Within r²SCAN+rVV10, a free-standing (101) film of 6 cation layers cut from anatase (I41/amd) TiO2 (2×1 cell, bare, doped with 1 N for O and 1 F for O per 39 Å² cell, dopants in the second cation layer) (remark: this method missed its lab check) is found to have a segregation energy from the film's middle (negative if favorable) of -0.018 eV per N.